Simulation summary

Crystal & Functional & Mass per unit volume [g cm⁻³] & Energy above the convex hull of competing phases [meV/atom] & E$_{coh}$ [eV atom⁻¹] \\
\hline
half-Heusler SnPtZr & r²SCAN & 10.37 & -267 & 6.03 \\